crystal & method & remark & log10 of the ratio of reaction rate to collision rate at 100 °C in the high-pressure limit & log10 of the ratio of reaction rate to collision rate at 200 °C in the high-pressure limit & log10 of the ratio of reaction rate to collision rate at 300 °C in the high-pressure limit & log10 of the ratio of reaction rate to collision rate at 400 °C in the high-pressure limit \\
\hline
exchange reaction BH2CH3(g) + SiH4(g) → BH3(g) + SiH3CH3(g) & transition-state theory with Eckart tunneling on ωB97M-V//ωB97X-D3(BJ) & not checked against measurements & -15.2 & -13.0 & -11.5 & -10.5 \\
exchange reaction SiHCl3(g) + Ga(CH3)3(g) → SiCl3CH3(g) + GaH(CH3)2(g) & transition-state theory with Eckart tunneling on ωB97M-V//ωB97X-D3(BJ) & not checked against measurements & -19.8 & -16.9 & -14.9 & -13.6 \\
abstraction reaction Ta(CH3)3Cl2 + OH → Ta(CH2)(CH3)2Cl2 + H2O in the gas phase & transition-state theory with Eckart tunneling on ωB97M-V//ωB97X-D3(BJ) & not checked against measurements; overstated, as the saddle lies below the reactants; the pair may be trapped as a complex & -0.3 & -0.9 & -1.3 & -1.6 \\
gas-phase insertion TaH3Cp2 + SiH2 → TaH2(SiH3)Cp2 & transition-state theory with Eckart tunneling on ωB97M-V//ωB97X-D3(BJ) & this method missed its lab check on rates; in ωB97M-V at 300 °C it's limited by collisions, so only an upper bound; overstated, as the saddle lies below the reactants; may be far slower at low pressure & 0.0 & 0.0 & 0.0 & 0.0 \\
protolysis of Nb(N(CH3)2)5 by N2H4 in the gas phase, giving Nb(N(CH3)2)4(NH2NH) and HN(CH3)2 & transition-state theory with Eckart tunneling on ωB97M-V//ωB97X-D3(BJ) & this method missed its lab check on rates & -10.8 & -10.0 & -9.4 & -8.9 \\
the gas-phase abstraction Sn(CH3)4 + H → Sn(CH2)(CH3)3 + H2 & transition-state theory with Eckart tunneling on ωB97M-V//ωB97X-D3(BJ) & - & -6.6 & -5.6 & -4.9 & -4.4 \\
gas-phase protolysis Mo((CH3)3CN)2(N(CH3)2)2 + H2O2 → Mo((CH3)3CN)2(N(CH3)2)(OOH) + HN(CH3)2 & transition-state theory with Eckart tunneling on ωB97M-V//ωB97X-D3(BJ) & this method missed its lab check on rates; overstated, as the saddle lies below the reactants & -6.2 & -6.4 & -6.5 & -6.5 \\
gas-phase ligand exchange PtH(CH3)2Cp + SiH4 → PtH2(CH3)Cp + SiH3CH3 & transition-state theory with Eckart tunneling on ωB97M-V//ωB97X-D3(BJ) & not checked against measurements & -32.0 & -26.3 & -22.6 & -20.0 \\